crystal; symmetry; system; method; remark; result
3C-gallium(III) phosphide; -; (Mg_Ga–v_P) defect complex, charge -3, spin 1/2, about Cs symmetry, nucleus: P with 3 Ga at 2.33 to 2.34 Å and 1 Mg at 2.59 Å, 4.28 Å from the atom with the most spin, mean of 2 alike; DFT-HSE06; the isotropic part lacks core polarization; "smallest-magnitude principal value of the ³¹P hyperfine tensor 26.3 MHz; ³¹P hyperfine parameter A_yy (principal value of intermediate magnitude) 26.6 MHz; strongest principal phosphorus-31 hyperfine coupling 35.5 MHz"
bare TiN(100); -; Hf atom (bonded to 10 C and 2 Cl) of intact adsorbed HfCp2Cl2, coverage 0.86 per nm²; RPBE ΔSCF on r2SCAN+rVV10 geometries; "not checked against measurements; a charge-transfer final state, so the main line may lie higher; less sure for a transition metal in a compound"; core-level Hf 4f7/2 binding-energy shift (relative to Hf bonded to 2 Cl and 10 C in gaseous HfCp2Cl2, after adding the adsorbate-free surface's work function) -3.64 eV
hydroxylated α-cristobalite SiO2(101) with 4.9 single silanols per nm²; -; "reaction O-Co(MeCp)* + H2O → O-Co(OH)* + MeCpH (co-reactant's ligand exchange; following O-H* + Co(MeCp)2 → O-Co(MeCp)* + MeCpH; the grafted Co is bonded to one O and one OH of the surface), slab model with a 1.63 nm² lateral cell"; r2SCAN+rVV10; the reference surface relaxed to a lower form; "bond distance of the new Co-O bond in the product state 1.81 angstrom; bond distance of the new H-O bond in the product state 0.97 angstrom"
aqueous-phase oxidation of Al(OH)2(H2O)-PH2 (a model cluster for AlP) with Br2 at the Al-P bond; -; stepwise oxidative pathway, 1 M etchant, 3 added explicit waters; ωB97M-V/SMD//B3LYP-D4; "this method missed its lab check; rough, as its top isn't a saddle; the metal has fewer neighbors than in many solids, so may react far more easily than its film; the metal may hold too few waters; ωB97M-V's barriers on metals are below measured ones"; "gas-phase electronic component of the free-energy barrier at 25 °C -147.3 kJ mol⁻¹; solvation contribution to the Gibbs free energy of activation (implicit solvent, 25 °C) 83.8 kJ mol⁻¹; zero-point energy contribution to the Gibbs free energy of activation at 25 °C 9.8 kJ mol⁻¹; thermal enthalpy component of the free energy barrier at 25 °C -2.3 kJ mol⁻¹; entropic barrier −TΔS‡ at 25 °C 60.3 kJ mol⁻¹"
SiHF3* → SiHF2* + F* on Si-terminated ZrSi2(021) (c < a < b); -; -; harmonic transition-state theory on rev-vdW-DF2; "this method missed its lab check on barriers; DFT didn't follow the whole path"; "log10(k_1/s⁻¹), forward step, T = 200 °C 6.9; log10(k_1/s⁻¹), forward step, T = 300 °C 7.6; log10(k_1/s⁻¹), forward step, T = 400 °C 8.1; base-10 logarithm of the per-site reverse rate constant in s⁻¹ at 300 °C and unit coverages 2.4; log10 of the reactive sticking coefficient at 300 °C -6.0"
amorphous In-Ga oxide (In:Ga = 2:1); -; "O atom (neighbours Ga at 1.81 Å (which has 4 O), In at 2.05 Å (6 O), In at 2.08 Å (6 O); 3.52 Å from the defect) at an O vacancy (charge +2; the missing O was bonded to 2 In and 1 Ga; nearest metals Ga at 1.9 Å, In at 2.5 Å, In at 2.8 Å, In at 3.2 Å and In at 3.6 Å), 1 eV broadening, energy scale calibrated to ZnO's measured peak"; r2SCAN with a full core hole; "such values missed their lab check; a learned potential made the glass; includes a lasting rearrangement of the glass"; "onset energy of the oxygen K-edge NEXAFS spectrum at the 0.25 Mb level 532.45 eV; intensity-weighted mean energy of the O K-edge absorption (528–548 eV) 538.96 eV; location of the 1st of 2 maxima in the O K-edge absorption cross-section 533.9 eV; O K-edge absorption peak energy (2nd of 2 peaks) 537.6 eV"
amorphous Ta2O5 with 4.7 OH groups/nm²; -; "N atom (in C4H14N2OZr; bonded to 2 C and Zr; accepting an H bond from O) of the adsorbed product of the step O-Zr(NMe2)3* + H2O → O-Zr(NMe2)2(OH)* + HNMe2 (earlier: Zr(NMe2)4 binds at O-H and loses NMe2 as HNMe2), surface concentration Γ = 0.79 nm⁻²"; r2SCAN ΔSCF on r2SCAN+rVV10 geometries; "its lab check passed, but had no case like this; one small patch, and a learned potential made the glass; the surface is metastable, as it has a lower form; one NMe2 had taken a further hydrogen beforehand, which the equation doesn't show; the product may have lower forms"; N 1s core-level binding energy (CLBE, from the surface's pre-adsorption vacuum level, aligned to one measured peak) 402.94 eV
V_Al near the interfaces of Si3N4 on polar-terminated Al0.25Ga0.75N; -; Al0.25Ga0.75N (000-1) N-face against Si3N4, interface 2, 1.4 Å into Al0.25Ga0.75N, site bonded to 4 N; HISS; "one site in one model; includes a wider rearrangement of the stack; not converged with the cell's size; the same calculation in HSE06 missed its lab check"; "E_t − E_v (-1/-2), Al0.25Ga0.75N 2.73 eV; E_t − E_v (-2/-3), Al0.25Ga0.75N 2.74 eV"
hydroxylated monoclinic HfO2(-111), with 2.3 terminal OH and 2.3 bridging OH per nm²; -; P atom (bonded to 3 Cl) of intact adsorbed PCl3, coverage 0.76 per nm²; PBEsol ΔSCF on r2SCAN+rVV10 geometries; "its lab check passed, but had no case like this; at best metastable, as a reacted form is lower; less sure, as electrons probably drifted into a level that the hole pulls down"; P 2p3/2 core-level binding energy (CLBE, from the surface's pre-adsorption vacuum level, aligned to one measured peak) 138.61 eV
cleavage of the Si-N bond in SiF3-N(SiH3)2 (a Si3N4 model cluster) by aqueous F⁻; -; 1 further explicit water, etchant at 1 mol/L, associative path; PBE0-D3(BJ)/SMD//B3LYP-D4; "this method missed its lab check; in ωB97M-V/SMD it lies below a neighboring minimum, so is no barrier from that side; with so few waters the separated reactants lie too high, so the etchant seems too reactive"; Gibbs free energy of the first transition state (Si-F bond formation) relative to the separated reactants at 25 °C 33.9 kJ mol⁻¹
β-ZrF4(100) decorated with a single ZrF4 unit; -; reaction Zr(NMe3)* + NMe3(g) → Zr(NMe3)2* at the added Zr atom (originally bonded to 6 F), periodic surface cell, 1.54 nm² in area; HSE06-D3(BJ)//r2SCAN+rVV10; not checked against measurements; ΔE of ligand uptake -1.03 eV
diamond cubic Si; Fd-3m; As on Si's site next to Te on Si's site, net spin 1 μB at charge +2 and 0 μB at charge +1; DFT-r2SCAN; "it has rearranged away from the named sites; the pair isn't bound at some charges; one charge would lose its carrier to a band; such energies were too low in their lab check"; "vertical emission energy for radiative electron capture at charge state +2 0.65 eV; vertical photoionisation energy for hole release from charge state +2 0.13 eV"
gaseous Mg(OH)(Me-amd); -; name: (N,N'-dimethylacetamidinato)(hydroxo)magnesium; ωB97X-D3(BJ); -; E_ZPE 3.933 eV
amorphous In-Ga-O with In:Ga = 1:2; -; "In atom (bonded to 6 O; 2.46 Å from the defect) (the higher in coupling of 2 such) at interstitial H (charge +1; as a hydroxyl; nearest metals In at 2.5 Å, In at 2.5 Å, In at 2.7 Å, Ga at 2.7 Å and Ga at 2.7 Å)"; LAK on r2SCAN geometries; "such values missed their lab check, which had only other elements; a learned potential made the glass"; quadrupole coupling constant C_Q of ¹¹⁵In -89 MHz
ruthenium monosilicide (RuSi); Pm-3m; manganese diffusion by exchange with a vacancy, substitutional on the Si site, paired with V_Si; RPBE on r2SCAN geometries; "not checked against measurements; may not be converged with the cell's size"; impurity–vacancy binding energy (positive if attractive) -0.05 eV
SiCl4 adsorbed on Si-terminated NiSi2(111) precovered with 15.6 Ni per nm²; -; 1.15 nm² cell; rev-vdW-DF2; this method missed its lab check on clean surfaces; adsorbate binding energy (negative = attractive) -0.87 eV
germanium vacancy near the interface of SiO2 with the (001) surface of relaxed Si0.25Ge0.75; -; 3.3 Å from interface 2 on the Si0.25Ge0.75 side, at a site with 3 Ge and 1 Si nearest neighbours; DFT-HSE06; "one site in one model; one charge is only metastable; a nearby site is lower; a lower state of another sort isn't counted; this method missed its lab check; includes rebonding"; "defect transition level above the valence band of Si0.25Ge0.75 for charge +1 → 0, without lattice relaxation after the transition -0.03 eV; reorganisation energy released in charge state 0 after vertical charge transition from +1 0.22 eV; defect transition level above the valence band of Si0.25Ge0.75 for charge 0 → +1, without lattice relaxation after the transition -0.50 eV; reorganisation energy released in charge state +1 after vertical charge transition from 0 0.25 eV; mass-weighted displacement ΔQ between charge states +1 and 0 5.5 amu^½ Å"
bare Ta(110) slab; -; "surface Ta atom (bonded to 10 Ta, and to Ti of the adsorbate; level with the adsorbate-free surface's top heavy atom) beside the adsorbed product of the step Ti(NMe2)4 → Ti(NMe2)3* + NMe2*, surface concentration Γ = 0.81 nm⁻²"; r2SCAN+rVV10; the product may have lower forms; "shortest Ta-Ta bond distance 2.74 angstrom; length of the longest tantalum–tantalum bond 3.38 angstrom; r(Ta_surf–Ti_ads) 2.75 angstrom"
H diffusing along a symmetric Σ5 (210)[001] tilt boundary in BCC tungsten; -; -; DFT-r2SCAN; this method missed its lab check; "energy barrier for interstitial hydrogen migration parallel to [001] 0.21 eV; energy barrier for interstitial hydrogen migration parallel to [1-20] 0.78 eV"
a Ge dangling bond (backed by two Ge and one O) with Sb in place of the Ge near the interface of HfO2 on Ge(001); -; 0.3 Å into the Ge from interface 2, the lower (001) face of Ge against HfO2; TASK; "one site in one model; one charge is only metastable; includes a wider rearrangement of the stack; the same calculation in HSE06 missed its lab check"; defect level (-1/-2) above E_V of germanium 1.06 eV
amorphous Ga-Zn oxide (Ga:Zn = 5:1); -; "O atom (bonded to 3 Ga; 3.15 Å from the defect) at interstitial H (charge +1; as a hydroxyl; nearest metals Ga at 2.3 Å, Ga at 2.4 Å, Ga at 2.7 Å, Ga at 2.9 Å and Ga at 3.0 Å)"; DFT-r2SCAN; "not checked against measurements; a learned potential made the glass; without the cell's charged background, about 0.2 eV higher per unit of positive charge; with the core hole its sign may differ"; "O 1s binding energy shift in the initial-state approximation, relative to the O mean in the pristine film 0.22 eV; initial-state ΔBE(O 1s) vs. the same atom without the defect -0.25 eV"
SiH3CH3 adsorbed on Si-terminated tetragonal MoSi2(112) precovered with 12.1 O per nm²; -; 1.24 nm² cell; rev-vdW-DF2; "this method missed its lab check on clean surfaces; the surface itself rearranges; the layer has a lower arrangement that the search missed; may include a further rebuilding of the surface"; adsorbate binding energy (negative = attractive) -0.63 eV
monoclinic gallium(III) oxide; -; Re_Ga, charge +1, spin 3/2, on the Ga site with 6 O at a mean 2.00 Å, about Cs symmetry, nucleus: Ga with 4 O at 1.83 to 1.86 Å, 3.39 Å from the atom with the most spin, mean of 2 alike; DD-PBE0 on HSE06 geometries; -; "⁶⁹Ga quadrupole coupling constant 16.8 MHz; N↑ − N↓ in the atom's Voronoi cell 0.006 electrons"
Si0.5Ge0.5(100)-(2×1) slab with every dimer atom bonded to a single H; -; etch step (*Si)2(*SiH)GeF + HF(g) → (*Si)2GeF2 + *SiH2 (HF breaking the Ge-Si dimer bond), site with one Ge atom initially bonded to one F (1.76 Å) and three Si (2.40, 2.41, 2.45 Å), 1.22 nm² surface cell; transition-state theory on HSE06-D3(BJ)//r2SCAN+rVV10; "r2SCAN+rVV10 missed its lab check on barriers; one random arrangement of the alloy"; "log10 of the rate constant (s⁻¹) from the adsorbed state at 25 °C -14.6; log10 of the rate constant (s⁻¹) from the adsorbed state at 250 °C -2.8; log10 of the rate constant (s⁻¹) from the adsorbed state at 600 °C 3.4"
amorphous ZnSnO3; -; reaction Sn-O + H2 → Sn-H + H-O of one molecule with one Sn-O bond, at one 1.96 Å bond picked for a low transition state, with the attacked Sn bonded to 5 O, and the leaving O to 2 Zn and 1 Sn at angles of 104° and 124° to the bond; rev-vdW-DF2 on r2SCAN+rVV10 geometries; "not checked against measurements; a learned potential made the glass; the search is unsure in glasses with a metal; the energy may include a settling of the glass"; energy of the unreacted molecule adjacent to the bond vs. the isolated molecule and guest-free glass 0.71 eV
reaction HCOOH* → HCOO* + H* on Ru(0001) precovered with 1.3 DMPD per nm²; -; 1.59 nm² cell, dmpd: 2,4-dimethylpentadienyl; harmonic transition-state theory on optB88-vdW//rev-vdW-DF2; "the same calculation in rev-vdW-DF2 missed its lab check on clean surfaces' barriers; any barrier to entering the layer is left out"; log10 γ (reaction probability per gas-phase collision with the surface, no blocking by the layer, 300 °C) 0.0
the first intermediate in the aqueous cleavage of the Si-C bond of Si(OH)F2-CH2SiH3 (a cluster model of SiC or SiCO) by two HF; -; "3 further explicit waters, etchant at 1 mol/L, its parts already together, associative path; at this point: adduct"; ωB97M-V/SMD//B3LYP-D4; -; "Si–C(leaving group) Wiberg bond index 0.78; q_IAO(central Si) 1.93 e; IAO atomic charge on the departing C atom -1.13 e"
the reaction Al(Me-amd)* → Al* + Me-amd* on Al/Ru-terminated RuAl(110); -; Me-amd: N,N'-dimethylacetamidinate; rev-vdW-DF2; this method puts whole depositions too far uphill; reaction energy for separately adsorbed reactants and products 0.23 eV
SiH3N(C(CH3)(NCH3))(CH3) adsorbed on the mixed Co/Si-terminated CoSi2(110) surface; -; -; rev-vdW-DF2; "this method missed its lab check on binding energies; some starts fell apart, so it may be short-lived"; "adsorption Gibbs free energy ΔG_ads(T, p) at T = 200 °C and p = 10 Pa, harmonic approximation 0.55 eV; adsorption Gibbs free energy ΔG_ads(T, p) at T = 300 °C and p = 10 Pa, harmonic approximation 0.87 eV; adsorption Gibbs free energy ΔG_ads(T, p) at T = 400 °C and p = 10 Pa, harmonic approximation 1.18 eV"
Hf-substituted GaAs (F-43m, 3.12% Hf occupancy on the Ga site, 6.9×10²⁰ cm⁻³); -; periodically doped with neutral impurities, r2SCAN cell parameters from before doping, excluding SOC; LAK on r2SCAN geometries; not checked against measurements; "net magnetic moment per dopant 1 Bohr magnetons; magnetic moment of the hafnium atom 0.46 Bohr magnetons; local magnetic moment on the neighbors of Hf -0.05 Bohr magnetons"
w-aluminum nitride; -; Ru_Al, charge 0, spin 1/2, about C1 symmetry, nucleus: Al with 4 N at 1.84 to 1.89 Å, 3.21 Å from the atom with the most spin; DFT-HSE06; -; "quadrupole coupling constant C_Q(²⁷Al) -2.43 MHz; asymmetry parameter η 0.33; N↑ − N↓ in the atom's Voronoi cell 0.016 electrons; atomic s spin population ρ_s (PAW sphere) 0.002 electrons; net p-electron spin within the atom's projector augmented-wave sphere 0.003 electrons; N_d↑ − N_d↓ in the atom's PAW sphere 0.004 electrons"
perovskite-phase BaTiO3 with Sr occupying 6 of the Ba sites and Hf occupying 6 of the Ti sites in 8 formula units; -; stress-free SQS, single configuration, sp. gr. Cc, pseudocubic c ≥ b ≥ a; PBEsol on r2SCAN+rVV10 geometries; not checked against measurements; "⟨Z*_aa⟩ of Ba 2.70 e; bb component of the Born effective charge tensor averaged over Ba sites 2.70 e; mean barium Born dynamical charge along c 2.72 e; ⟨Z*_aa⟩ of Sr 2.58 e; bb component of the Born effective charge tensor averaged over Sr sites 2.58 e; mean strontium Born dynamical charge along c 2.53 e"